First-principles data

Calculations on a Zn atom (bonded to 4 O; 2.85 Å from the defect) at interstitial H (charge -1; as a hydroxyl; nearest metals In at 2.5 Å, In at 2.5 Å, Zn at 2.9 Å, In at 2.9 Å and Zn at 3.0 Å) in amorphous In-Ga-Zn-O (In:Ga:Zn = 2:1:3) with LAK on r²SCAN geometries (remark: such values missed their lab check; a learned potential made the glass; metals trap two of the electrons, and in HSE06 such forms are almost never as stable as charge +1; includes a lasting rearrangement of the glass) yield a nuclear quadrupole coupling constant C_Q of ⁶⁷Zn of 41.7 MHz.

Calculations on a gain peak (mostly the Ge-H stretch of GeH bonded to Ge and two Si) in the infrared difference spectrum (after less before, reacting groups only, field normal to the surface, 20 cm-1 line width) of the step SiH3CH3(g) → SiH2CH3* + H* (at two bonded surface atoms (bare Ge and bare Ge)) on otherwise H-covered Si(110) (1.3 nm² cell) with r²SCAN+rVV10 (remark: the product may have lower forms) yield a harmonic frequency ω of 2048 1/cm.